Computed values

ScCuSe₂ [Pnma] / AM05 / computed band gap Eg: 0.80 eV
Ru₂CuNi [P4mm] / r²SCAN / product of resistivity and electron mean free path in the ab plane: 4.919 10⁻¹⁶ Ω m² / ρλ figure of merit for c-axis transport: 8.784 10⁻¹⁶ Ω m²
Hg₃ZnSeS₂Te [Cm] / r²SCAN / frequency of the highest optical mode at Γ in the computed cell: 274.1 cm⁻¹ / enthalpy of mixing ΔH_mix from the R3m end members Hg₃ZnS₃Te and Hg₃ZnSe₃Te: 2.553 meV atom⁻¹
Ti3Ru4Cu [R-3m] / r²SCAN / ρab (phonon-limited, 300 K): 25.68 μΩ cm / ρph(300 K) along c: 30.83 μΩ cm / λ: 0.419 / mean free path of electrons at 300 K: 6.593 nm
K2ZnSnBi2 [P3m1] / PET-MAD-S 1.6 (machine-learned potential) / E_f: -0.32 eV atom⁻¹
AgAu₂ [C2/m] / GGA-PBEsol / softest optical mode frequency at q = 0 (negative if unstable): 72.88 cm⁻¹
Mg3ZnS4 [R-3m] / GGA-PBEsol / V/N: 17.0 A^3/atom
LuZr₃N₄ [Pm3̄m] / PET-OMAD-S (machine-learned potential) / longitudinal sound speed in the polycrystalline material: 6.934 km/s / vt (polycrystal): 4.133 km/s / θD^el: 595.9 K
NbMoAs₂ [Imm2] / PBEsol+DMFT / largest long-lived d-shell local moment in the paramagnetic state: 0.107 Bohr magnetons / maximum instantaneous local moment of a d shell: 1.758 Bohr magnetons / ratio of the quasiparticle effective mass to the band mass: 1.106
ScCuSnS₃ [P2₁/m] / GGA-PBEsol / computed minimum direct band gap: 1.170 eV
WVZrSnS₈ [P1̄] / HSE / V/N: 21.6 A^3/atom
ZrNiCuAl [P6₃mc] / HSE / computed band gap Eg: 0.00 eV